Simulation summary

Q: What does r²SCAN give for a (11-20) slab of CoNiGeSi3 (film thickness ~8 Å)?
A: The work function φ is 5.02 eV.

Task: estimate the PBE+D3(BJ) result for Hf2ZrS6 in P-31m.
Answer: computed E_gap 0.78 eV

Task: estimate the r²SCAN result for Ge substituting for Si (5-fold site) in SrAuSi3 in I4mm (1 in 15).
Answer: substitution energy E_sub 0.05 eV

Q: What does PET-OMat-S+D3(BJ) (machine-learned potential) give for Sb4Se3STe2 in Pm?
A: The volume is 27.6 Å^3/atom.

Task: estimate the GGA-PBEsol result for a (101) slab of titanium hydride (TiH2) (thickness ~8 Å, O replacing the outermost H atoms).
Answer: work function φ 4.93 eV

Task: estimate the LDA result for the (110) surface plane of anatase-type zirconia (slab thickness = 5.7 Å).
Answer: electron affinity χ 3.12 eV
Measurements on ZrO2 (phase not stated) find an electron affinity of 2.5 eV.

Task: estimate the GGA-PBE result for Pt3CoGe2Si2 in Pm.
Answer: volume 15.1 Å^3/atom

Q: What does MACE-MPA-0 (machine-learned potential) give for Fe(Be) in NaBeAs in P63/mmc (1 out of 8)?
A: The substitution energy E_sub is 1.65 eV.

Q: What does GGA-PBE give for ordered Sn0.75Ge0.25O2 in Immm?
A: The a is 6.320 Å, the b is 6.715 Å and the c is 6.732 Å.

Task: estimate the WC result for the (100) surface plane of tetragonal lanthanum oxychloride in P4/nmm (slab thickness = 8.3 Å) (remark: doubtful: it includes the strain energy of another functional's geometry).
Answer: E_surf 0.77 J m⁻²

Q: What does MACE-MPA-0 (machine-learned potential) give for Nb2V2CN3 in Imm2 (remark: without LO-TO splitting)?
A: The ω_max(Γ) is 578 1/cm.

Task: estimate the r²SCAN result for P substituting for Ge in SnGe in P-3m1 (1 in 18).
Answer: substitution energy E_sub 0.57 eV

Task: estimate the RPBE result for the (111) surface plane of L12 LaPb3 in Pm-3m (slab thickness = 11.5 Å) (remark: doubtful: it includes the strain energy of another functional's geometry).
Answer: E_surf 0.35 J m⁻²

Task: estimate the GGA-PBEsol result for Zn(Fe) in bcc iron (12.5% Zn-doped).
Answer: DOS near EF (about ±0.4 eV) 0.793 states/eV per atom, spin polarization near the Fermi level 5.77 %, M_tot per cell 15.87 μ_B and largest local magnetic moment (spin contribution) 2.275 μ_B

Task: estimate the LDA result for V(Sn)⁰ in TiSnSe4 in P3m1 (vs. pure elements, 24 atoms/cell) (remark: doubtful: it includes the strain energy of another functional's geometry).
Answer: ΔEf 2.54 eV

Task: estimate the GGA-PBE result for InGa3Al2As6 in P3m1.
Answer: a 4.119 Å and c 20.17 Å